Relaxed structures from a DFT study of Fe on Ga's site at the Ga core of the Lomer edge dislocation in GaAs (F-43m)

They can include metastable forms and reference structures, such as a clean host or a free molecule. Learned potentials proposed many of the starting structures, and made any amorphous part.

The defect in the dipole's cell (As280FeGa279, charge -1, net moment 4 μB), relaxed in r2SCAN:
560
Lattice="19.9079 -20.1493 -2.0116 19.9108 20.1493 1.9971 0 0 16.0337" pbc="T T T"
Ga 19.949 -18.003 -0.007
As 22.04 -16.576 -0.008
As 18.07 -16.513 -0.007
Ga 20.437 -12.251 -0.008
Ga 24.43 -12.297 -0.01
Ga 16.543 -12.14 -0.006
Ga 12.629 -11.975 -0.004
As 26.514 -10.898 -0.01
As 18.529 -10.752 -0.006
As 22.453 -10.816 -0.009
As 10.614 -10.67 -0.003
As 14.636 -10.675 -0.005
Ga 8.63 -6.665 -0.002
Ga 12.593 -6.666 -0.003
Ga 16.49 -6.555 -0.005
Ga 20.362 -6.473 -0.008
Ga 24.375 -6.473 -0.01
Ga 28.467 -6.386 -0.011
Ga 32.583 -6.383 -0.011
As 10.612 -5.353 0
As 6.726 -5.215 -0.001
As 14.497 -5.213 -0.002
As 18.35 -5.032 -0.006
As 22.316 -5.028 -0.008
As 26.355 -4.979 -0.01
As 34.694 -4.977 -0.012
As 30.524 -4.859 -0.011
Ga 9.36 -1.193 0
Ga 11.804 -1.207 0.002
Ga 5.579 -0.809 -0.014
Ga 15.661 -0.807 -0.006
Ga 1.549 -0.737 0
Ga 19.686 -0.739 -0.007
Ga 23.725 -0.699 -0.009
Ga 37.325 -0.697 -0.013
Ga 27.817 -0.623 -0.01
Ga 33.233 -0.622 -0.012
As 7.705 0.572 0.057
As 19.553 -19.407 1.997
Ga 18.29 -15.096 1.996
Ga 22.257 -15.147 1.991
As 20.327 -13.675 1.996
As 24.35 -13.75 1.993
As 16.475 -13.518 1.999
Ga 18.526 -9.357 1.998
Ga 22.451 -9.37 1.994
Ga 26.499 -9.407 1.992
Ga 10.613 -9.325 2.001
Ga 14.623 -9.328 1.999
As 8.605 -8.011 2.002
As 12.622 -8.011 2
As 16.574 -7.927 1.999
As 20.468 -7.898 1.996
As 24.464 -7.934 1.994
As 28.511 -7.883 1.993
Ga 10.606 -4.014 2.001
Ga 6.839 -3.845 2.002
Ga 14.371 -3.845 2
Ga 18.149 -3.616 1.997
Ga 22.125 -3.596 1.996
Ga 26.218 -3.523 1.994
Ga 34.832 -3.521 1.992
Ga 30.526 -3.365 1.993
As 8.786 -2.497 2.001
As 12.425 -2.492 2.001
As 5.117 -2.196 2.003
As 16.102 -2.203 1.998
As 20.045 -2.146 1.997
As 24.056 -2.119 1.996
As 36.992 -2.118 1.991
As 28.221 -2.026 1.994
As 32.827 -2.025 1.992
Fe 8.301 1.948 2.002
Ga 13.042 1.962 1.999
Ga 4.072 2.108 2.003
Ga 17.188 2.104 1.997
Ga 21.196 2.146 1.996
Ga 25.131 2.205 1.996
Ga 35.922 2.206 1.99
Ga 28.792 2.681 1.994
Ga 32.258 2.681 1.993
As 10.681 3.089 2
As 6.271 3.396 2
As 15.019 3.469 1.999
As 19.108 3.585 1.997
As 23.072 3.637 1.997
As 26.771 3.933 1.994
As 34.28 3.933 1.992
As 30.525 4.278 1.993
Ga 8.604 7.69 2.001
Ga 12.642 7.713 2
Ga 16.715 7.865 1.999
Ga 20.706 7.901 1.997
Ga 24.598 8.01 1.996
Ga 28.511 8.174 1.995
As 10.617 9.232 2
As 14.636 9.266 2
As 18.692 9.338 1.999
As 22.612 9.398 1.996
As 26.504 9.474 1.996
Ga 24.646 13.593 1.995
Ga 16.768 13.682 1.999
Ga 20.777 13.678 1.998
As 18.825 15.124 1.999
As 22.786 15.116 1.999
As 7.707 0.569 3.948
Ga 19.948 -18.004 4
As 22.039 -16.568 3.999
As 18.07 -16.512 4.001
Ga 20.437 -12.25 3.999
Ga 24.43 -12.294 3.994
Ga 16.543 -12.14 4.002
Ga 12.629 -11.975 4.004
As 26.514 -10.897 3.995
As 18.529 -10.752 4.002
As 22.452 -10.815 3.998
As 10.614 -10.67 4.004
As 14.636 -10.675 4.003
Ga 8.63 -6.665 4.005
Ga 12.594 -6.666 4.003
Ga 16.49 -6.555 4.002
Ga 20.362 -6.473 4
Ga 24.375 -6.473 3.998
Ga 28.467 -6.386 3.997
Ga 32.583 -6.383 3.997
As 10.612 -5.354 4.002
As 6.725 -5.215 4.004
As 14.497 -5.213 4.002
As 18.35 -5.032 4
As 22.316 -5.028 4
As 26.355 -4.979 3.998
As 34.693 -4.977 3.996
As 30.524 -4.859 3.997
Ga 9.36 -1.196 4.004
Ga 11.803 -1.208 4.001
Ga 5.579 -0.81 4.019
Ga 15.661 -0.807 4.002
Ga 1.549 -0.737 4.008
Ga 19.686 -0.74 4.001
Ga 23.725 -0.699 4
Ga 37.326 -0.697 3.995
Ga 27.817 -0.623 3.998
Ga 33.233 -0.622 3.996
As 13.477 0.545 3.991
As 3.678 0.689 4.003
As 17.553 0.696 4.001
As 21.586 0.744 4.001
As 25.622 0.816 4
As 35.428 0.817 3.995
As 29.281 1.342 3.998
As 31.769 1.343 3.997
Ga 10.656 4.61 3.986
Ga 6.396 4.869 3.975
Ga 14.843 4.91 4.002
Ga 18.89 5.008 4.002
Ga 22.854 5.054 4.001
Ga 26.681 5.307 3.999
Ga 34.371 5.307 3.996
Ga 30.526 5.578 3.998
As 8.589 6.181 3.998
As 12.668 6.218 4.009
As 16.804 6.414 4.004
As 20.818 6.477 4.002
As 24.667 6.632 4
As 28.517 6.838 3.999
As 32.535 6.839 3.997
Ga 10.618 10.736 4.003
Ga 14.646 10.754 4.004
Ga 18.691 10.784 4.003
Ga 22.614 10.793 4
Ga 26.515 10.821 3.999
As 16.68 12.221 4.004
As 24.564 12.221 4
As 12.63 12.269 4.004
As 20.672 12.252 4.002
Ga 22.992 16.536 4.001
Ga 19.018 16.558 4.002
As 21.094 18.004 4.001
As 19.551 -19.405 6.005
Ga 18.289 -15.095 6.005
Ga 22.255 -15.145 6.002
As 20.326 -13.673 6.005
As 24.343 -13.74 6.003
As 16.474 -13.517 6.007
Ga 18.525 -9.357 6.005
Ga 22.451 -9.369 6.002
Ga 26.5 -9.406 6
Ga 10.614 -9.326 6.008
Ga 14.623 -9.328 6.007
As 8.606 -8.011 6.009
As 12.622 -8.011 6.007
As 16.574 -7.927 6.006
As 20.468 -7.898 6.004
As 24.464 -7.935 6.002
As 28.51 -7.883 6.001
Ga 10.611 -4.019 6.005
Ga 6.841 -3.855 6.011
Ga 14.375 -3.85 6.006
Ga 18.152 -3.619 6.005
Ga 22.126 -3.597 6.004
Ga 26.219 -3.523 6.002
Ga 34.831 -3.521 6.001
Ga 30.525 -3.365 6.001
As 8.788 -2.505 6.005
As 12.43 -2.496 6
As 5.11 -2.214 6.011
As 16.105 -2.206 6.003
As 20.046 -2.147 6.005
As 24.057 -2.119 6.004
As 36.99 -2.118 5.999
As 28.221 -2.026 6.003
As 32.827 -2.025 6.001
Ga 8.135 1.85 5.988
Ga 13.034 1.916 6.001
Ga 4.05 2.093 6.005
Ga 17.176 2.1 6.004
Ga 21.191 2.146 6.005
Ga 25.128 2.205 6.004
Ga 35.922 2.206 5.999
Ga 28.791 2.681 6.002
Ga 32.258 2.681 6.001
As 10.614 3.091 6.001
As 6.231 3.46 6.009
As 14.992 3.465 6.006
As 19.098 3.583 6.006
As 23.068 3.637 6.005
As 26.769 3.932 6.003
As 34.28 3.933 6.001
As 30.524 4.277 6.002
Ga 8.602 7.692 5.996
Ga 12.642 7.716 6.009
Ga 16.715 7.866 6.008
Ga 20.705 7.901 6.006
Ga 24.598 8.01 6.004
Ga 28.511 8.174 6.003
As 10.616 9.232 6.007
As 14.635 9.267 6.01
As 18.692 9.338 6.008
As 22.612 9.398 6.004
As 26.504 9.474 6.003
Ga 24.646 13.593 6.004
Ga 16.768 13.682 6.008
Ga 20.777 13.678 6.005
As 18.824 15.124 6.006
As 22.786 15.116 6.003
Ga 19.948 -18.004 8.01
As 22.04 -16.567 8.009
As 18.071 -16.512 8.01
Ga 24.427 -12.289 8.007
Ga 20.436 -12.249 8.009
Ga 16.542 -12.139 8.011
Ga 12.629 -11.975 8.012
As 26.511 -10.893 8.007
As 18.528 -10.751 8.01
As 22.45 -10.813 8.008
As 10.614 -10.669 8.013
As 14.636 -10.674 8.011
Ga 8.633 -6.669 8.013
Ga 12.595 -6.668 8.011
Ga 16.491 -6.557 8.01
Ga 20.363 -6.474 8.009
Ga 24.376 -6.474 8.007
Ga 28.467 -6.386 8.006
Ga 32.582 -6.384 8.005
As 10.614 -5.355 8.01
As 6.726 -5.222 8.012
As 14.499 -5.215 8.01
As 18.351 -5.033 8.009
As 22.317 -5.029 8.008
As 26.355 -4.979 8.007
As 34.692 -4.977 8.005
As 30.524 -4.859 8.006
Ga 9.388 -1.239 8.014
Ga 11.824 -1.232 8.012
Ga 5.545 -0.829 8.017
Ga 15.669 -0.817 8.01
Ga 1.54 -0.743 8.016
Ga 19.687 -0.741 8.01
Ga 23.725 -0.7 8.008
Ga 37.324 -0.698 8.003
Ga 27.817 -0.623 8.007
Ga 33.232 -0.622 8.005
As 7.734 0.521 8.026
As 13.477 0.534 8.007
As 3.671 0.693 8.015
As 17.552 0.696 8.009
As 21.584 0.744 8.009
As 25.621 0.816 8.009
As 35.427 0.817 8.003
As 29.28 1.342 8.006
As 31.768 1.343 8.005
Ga 10.618 4.614 8.001
Ga 6.397 4.899 8.008
Ga 14.831 4.907 8.009
Ga 18.884 5.008 8.01
Ga 22.851 5.054 8.009
Ga 26.679 5.307 8.007
Ga 34.371 5.307 8.005
Ga 30.525 5.579 8.006
As 8.581 6.2 8.01
As 12.652 6.209 8.011
As 16.796 6.411 8.011
As 20.814 6.477 8.01
As 24.665 6.632 8.008
As 28.516 6.838 8.007
As 32.534 6.839 8.005
Ga 10.616 10.736 8.011
Ga 14.646 10.755 8.013
Ga 18.69 10.784 8.011
Ga 22.613 10.792 8.008
Ga 26.516 10.821 8.008
As 16.68 12.221 8.012
As 24.564 12.22 8.007
As 12.629 12.269 8.012
As 20.671 12.251 8.009
Ga 22.981 16.525 8.011
Ga 19.015 16.556 8.011
As 21.091 18.002 8.008
As 19.551 -19.405 10.014
Ga 18.289 -15.095 10.014
Ga 22.254 -15.145 10.015
As 20.325 -13.673 10.013
As 24.343 -13.74 10.012
As 16.474 -13.517 10.015
Ga 18.525 -9.356 10.015
Ga 22.45 -9.369 10.013
Ga 26.5 -9.406 10.013
Ga 10.615 -9.326 10.018
Ga 14.623 -9.328 10.016
As 8.607 -8.011 10.019
As 12.622 -8.01 10.017
As 16.574 -7.927 10.016
As 20.468 -7.898 10.014
As 24.464 -7.935 10.012
As 28.51 -7.883 10.011
Ga 10.614 -4.028 10.018
Ga 6.841 -3.864 10.018
Ga 14.38 -3.856 10.017
Ga 18.154 -3.621 10.014
Ga 22.127 -3.597 10.013
Ga 26.219 -3.524 10.011
Ga 34.83 -3.522 10.009
Ga 30.525 -3.365 10.01
As 8.789 -2.516 10.018
As 12.434 -2.506 10.018
As 5.112 -2.22 10.02
As 16.106 -2.208 10.015
As 20.046 -2.147 10.014
As 24.057 -2.119 10.012
As 36.99 -2.118 10.008
As 28.221 -2.026 10.011
As 32.826 -2.025 10.009
Ga 8.172 1.902 10.019
Ga 13.043 1.908 10.016
Ga 4.049 2.093 10.021
Ga 17.176 2.099 10.014
Ga 21.19 2.146 10.013
Ga 25.128 2.205 10.013
Ga 35.922 2.206 10.007
Ga 28.791 2.681 10.011
Ga 32.258 2.681 10.009
As 10.614 3.102 10.017
As 6.233 3.465 10.019
As 14.99 3.466 10.016
As 19.096 3.584 10.014
As 23.067 3.637 10.014
As 26.769 3.933 10.011
As 34.28 3.933 10.009
As 30.524 4.278 10.01
Ga 8.6 7.702 10.018
Ga 12.635 7.709 10.017
Ga 16.711 7.864 10.015
Ga 20.703 7.901 10.014
Ga 24.597 8.01 10.012
Ga 28.511 8.174 10.011
As 10.615 9.234 10.017
As 14.631 9.263 10.016
As 18.689 9.336 10.015
As 22.611 9.397 10.012
As 26.504 9.474 10.012
Ga 24.644 13.588 10.012
Ga 16.767 13.682 10.016
Ga 20.774 13.674 10.015
As 18.823 15.123 10.014
As 22.783 15.11 10.013
Ga 19.948 -18.004 12.02
As 22.038 -16.568 12.018
As 18.07 -16.512 12.018
Ga 24.429 -12.293 12.021
Ga 20.437 -12.25 12.019
Ga 16.542 -12.139 12.02
Ga 12.629 -11.975 12.021
As 26.513 -10.896 12.018
As 18.529 -10.751 12.019
As 22.452 -10.815 12.017
As 10.615 -10.669 12.022
As 14.636 -10.675 12.02
Ga 8.633 -6.669 12.024
Ga 12.595 -6.668 12.022
Ga 16.491 -6.557 12.021
Ga 20.363 -6.474 12.018
Ga 24.376 -6.474 12.016
Ga 28.467 -6.386 12.015
Ga 32.582 -6.384 12.014
As 10.614 -5.354 12.027
As 6.726 -5.222 12.025
As 14.498 -5.215 12.024
As 18.351 -5.033 12.019
As 22.316 -5.029 12.017
As 26.355 -4.979 12.015
As 34.693 -4.977 12.013
As 30.524 -4.859 12.014
Ga 9.388 -1.238 12.022
Ga 11.824 -1.232 12.023
Ga 5.545 -0.829 12.022
Ga 15.669 -0.816 12.02
Ga 1.54 -0.743 12.026
Ga 19.687 -0.741 12.018
Ga 23.725 -0.7 12.017
Ga 37.323 -0.698 12.012
Ga 27.817 -0.623 12.015
Ga 33.232 -0.622 12.013
As 7.734 0.522 12.013
As 13.477 0.534 12.024
As 3.671 0.693 12.026
As 17.552 0.696 12.018
As 21.584 0.744 12.017
As 25.621 0.816 12.017
As 35.427 0.817 12.012
As 29.28 1.343 12.015
As 31.768 1.343 12.014
Ga 10.618 4.614 12.033
Ga 6.396 4.9 12.029
Ga 14.831 4.907 12.022
Ga 18.884 5.008 12.019
Ga 22.851 5.054 12.018
Ga 26.68 5.307 12.016
Ga 34.371 5.307 12.013
Ga 30.525 5.579 12.014
As 8.581 6.201 12.025
As 12.652 6.209 12.022
As 16.796 6.411 12.019
As 20.814 6.477 12.018
As 24.665 6.632 12.016
As 28.516 6.838 12.015
As 32.534 6.839 12.014
Ga 10.616 10.736 12.023
Ga 14.645 10.754 12.019
Ga 18.689 10.782 12.019
Ga 22.613 10.791 12.017
Ga 26.516 10.821 12.016
As 16.679 12.221 12.019
As 20.67 12.249 12.018
As 24.564 12.219 12.016
As 12.629 12.269 12.021
Ga 22.978 16.521 12.018
Ga 19.013 16.554 12.019
As 21.09 18.001 12.018
As 19.553 -19.407 14.023
Ga 18.29 -15.096 14.023
Ga 22.257 -15.147 14.026
As 20.327 -13.674 14.022
As 24.349 -13.749 14.021
As 16.474 -13.518 14.024
Ga 18.526 -9.357 14.024
Ga 22.451 -9.37 14.021
Ga 26.499 -9.407 14.022
Ga 10.614 -9.326 14.027
Ga 14.623 -9.328 14.025
As 8.606 -8.011 14.029
As 12.622 -8.011 14.027
As 16.574 -7.927 14.025
As 20.468 -7.898 14.022
As 24.464 -7.934 14.02
As 28.511 -7.884 14.019
Ga 10.61 -4.017 14.031
Ga 6.841 -3.854 14.026
Ga 14.375 -3.849 14.028
Ga 18.152 -3.618 14.023
Ga 22.126 -3.596 14.021
Ga 26.219 -3.523 14.019
Ga 34.831 -3.521 14.018
Ga 30.526 -3.365 14.018
As 8.787 -2.503 14.032
As 12.43 -2.495 14.036
As 5.109 -2.215 14.029
As 16.105 -2.206 14.026
As 20.046 -2.147 14.022
As 24.057 -2.119 14.021
As 36.99 -2.118 14.016
As 28.221 -2.026 14.019
As 32.827 -2.025 14.018
Ga 8.135 1.852 14.049
Ga 13.034 1.916 14.03
Ga 4.049 2.093 14.036
Ga 17.176 2.1 14.023
Ga 21.191 2.146 14.022
Ga 25.128 2.205 14.021
Ga 35.922 2.206 14.016
Ga 28.791 2.681 14.019
Ga 32.258 2.681 14.018
As 10.614 3.092 14.033
As 6.23 3.461 14.028
As 14.992 3.465 14.025
As 19.098 3.583 14.023
As 23.068 3.637 14.022
As 26.769 3.933 14.02
As 34.28 3.933 14.017
As 30.524 4.278 14.019
Ga 8.601 7.693 14.039
Ga 12.641 7.716 14.025
Ga 16.715 7.866 14.023
Ga 20.705 7.901 14.022
Ga 24.598 8.01 14.021
Ga 28.511 8.174 14.02
As 10.616 9.232 14.027
As 14.635 9.267 14.023
As 18.691 9.338 14.023
As 22.612 9.398 14.021
As 26.504 9.474 14.02
Ga 24.644 13.588 14.021
Ga 16.767 13.681 14.024
Ga 20.773 13.673 14.022
As 18.823 15.123 14.023
As 22.782 15.109 14.022
As 13.477 0.545 16.04
As 3.677 0.689 16.038
As 17.553 0.696 16.027
As 21.586 0.744 16.026
As 25.622 0.816 16.025
As 35.428 0.817 16.02
As 29.281 1.342 16.023
As 31.769 1.343 16.022
Ga 10.655 4.611 16.048
Ga 14.843 4.91 16.03
Ga 18.89 5.008 16.027
Ga 22.854 5.054 16.026
Ga 26.681 5.307 16.024
Ga 34.371 5.307 16.022
Ga 30.526 5.579 16.023
As 8.588 6.182 16.037
As 12.668 6.218 16.025
As 16.804 6.414 16.026
As 20.818 6.478 16.026
As 24.667 6.632 16.025
As 28.517 6.839 16.024
As 32.535 6.839 16.022
Ga 10.618 10.736 16.031
Ga 14.646 10.754 16.029
Ga 18.691 10.783 16.028
Ga 22.613 10.792 16.026
Ga 26.516 10.821 16.025
As 16.68 12.221 16.029
As 24.564 12.22 16.026
As 12.63 12.269 16.03
As 20.672 12.251 16.028
Ga 22.981 16.525 16.024
Ga 19.014 16.556 16.028
As 21.091 18.002 16.028
Ga 6.395 4.87 16.061
